HSE06 on r²SCAN geometries predicts that a Zn atom (bonded to 4 O; 2.83 Å from the defect) at interstitial H (charge +1; as a hydroxyl; nearest metals Ga at 2.4 Å, Zn at 2.5 Å, Zn at 2.5 Å, Zn at 2.6 Å and Zn at 2.8 Å) in non-crystalline Ga-Zn oxide of metal composition Ga:Zn = 1:2 (remark: such values missed their lab check; a learned potential made the glass; includes a lasting rearrangement of the glass) has a ⁶⁷Zn NMR quadrupolar coupling parameter C_Q of 18.0 MHz.
scalar-relativistic ωB97M-V predicts that a pair of neutral Li and W atoms in vacuum (lowest potential curve found, separated-atom asymptote set to zero) (remark: not checked against measurements; lacks spin-orbit coupling, which matters here) has an interaction energy at a separation of 2.2 Å of -1.272 eV.
harmonic transition-state theory on optB88-vdW//rev-vdW-DF2 gives the reaction Rh(CH3CH(CH2)CH3)(PF3)2* → Rh(CH3C(CH2)CH3)(PF3)2* + H* on Al/Rh-terminated RhAl(110) (remark: the same calculation in rev-vdW-DF2 missed its lab check on barriers; further bonds break past the saddle) a log10 of the forward rate constant in s⁻¹ at 200 °C of 9.2, a log10 of the forward rate constant in s⁻¹ at 300 °C of 10.0 and a log10 of the forward rate constant in s⁻¹ at 400 °C of 10.6.
harmonic transition-state theory on RPBE//rev-vdW-DF2 gives the reaction CHNH2* → CHNH* + H* on Co/Si-terminated CoSi2(110) a log10 of the forward rate constant in s⁻¹ at 200 °C of 3.9, a log10 of the forward rate constant in s⁻¹ at 300 °C of 5.5, a log10 of the forward rate constant in s⁻¹ at 400 °C of 6.7 and a base-10 logarithm of the per-site reverse rate constant in s⁻¹ at 300 °C and unit coverages of 3.0.
r2SCAN meta-GGA gives an O atom (bonded to 1 Ga and 2 Zn; 2.62 Å from the defect) at interstitial H (charge -1; as H on metal; nearest metals Zn at 1.6 Å, In at 2.1 Å, Zn at 2.1 Å, Ga at 3.0 Å and In at 3.2 Å) in low-density a-InGaZnO4 (ρ = 4.75 g/cm³) (remark: such values missed their lab check; a learned potential made the glass; usually not the lowest form at this charge) a ¹⁷O quadrupole coupling C_Q (eQV_zz/h) of 5.72 MHz and a quadrupole asymmetry parameter η of 0.77.
r²SCAN-D4/SMD//B3LYP-D4 predicts that the aqueous cleavage of the Nb-O bond of NbO(OH)2-ONbO(OH)2 (a cluster model of Nb2O5) by HF2⁻ (3 further explicit waters, etchant at 1 mol/L, a path on which the metal first binds the new group) (remark: this method missed its lab check; the metal has fewer neighbors than in many solids, so may react far more easily than its film; the metal may hold too few waters; ωB97M-V's barriers on metals are below measured ones; forms with a further bridge, which can be much lower, were left out) has a Gibbs free energy barrier at 25 °C (largest rise from the reactants or any preceding minimum) of 41.4 kJ/mol and a log10 of the Eyring rate constant per bond (s⁻¹) at 25 °C and 1 M etchant of 5.5.
HSE06 on r²SCAN+rVV10 geometries predicts that wurtzite AlN with B on 4.17% of the cation sites ((0001) film at 0% biaxial strain, one quasi-random Al46B2N48 cell, lowest unconstrained path found for polarization reversal in 48 formula units) (remark: not checked against measurements) has a ferroelectric switching barrier of 84.6 meV per formula unit.
DFT-LDA gives monoclinic (P21/c) ZrO2 with Mn on 3.12% of the cation sites and compensating vacancies on 1.56% of the O sites (stress-free, one quasi-random Zr31MnO63 cell) (remark: not checked against measurements) a shortest axis of the pseudocubic unit cell of 5.093 Å, a length of the middle pseudocubic axis of 5.165 Å and a long-axis lattice parameter of the pseudocubic cell of 5.251 Å.
optB88-vdW//rev-vdW-DF2 predicts that the elementary step OC(O)C(O)CC(O)O* + * → CC(O)C(O)O* + CO2* on Cu(111) (remark: not checked against measurements) has a reaction energy for separately adsorbed reactants and products of 0.16 eV.
rev-vdW-DF2 gives CoF2 on the Co/Si-terminated (100) surface of CoSi (remark: this method missed its lab check; some starts fell apart, so it may be short-lived) an adsorbate binding energy (negative = attractive) of -3.10 eV and a formation energy, ΔE_form, using solid Co, HF gas and H2 gas as references of -0.63 eV.
HSE06 on r²SCAN geometries predicts that a Zn atom (bonded to 4 O; 2.94 Å from the defect) at interstitial H (charge +1; as a hydroxyl; nearest metals Zn at 2.4 Å, Zn at 2.4 Å, Zn at 2.5 Å, Ga at 2.6 Å and Ga at 2.7 Å) in non-crystalline Ga-Zn oxide of metal composition Ga:Zn = 1:1 (remark: such values missed their lab check; a learned potential made the glass; includes a lasting rearrangement of the glass) has a ⁶⁷Zn NMR quadrupolar coupling parameter C_Q of 20.9 MHz.
HSE06 + Boltzmann transport with a constant mean free path predicts that Cd2Lu (P6/mmm) (r2SCAN lattice parameters and atomic positions) (remark: the same calculation in r2SCAN missed its lab check; the lattice has imaginary phonons at 295 K in one or more functionals; the mean Hall coefficient's sign depends on the scattering that is assumed) has a low-field ordinary Hall constant at 295 K for a field applied along the a direction (positive if hole-like) of -1.61 ×10⁻¹⁰ m³/C, a low-field ordinary Hall coeff. (295 K, B ∥ c, n-type negative) of 2.16 ×10⁻¹⁰ m³/C and an orientation-averaged normal Hall coefficient at 295 K (low field, negative for n-type conduction) of -0.358 ×10⁻¹⁰ m³/C.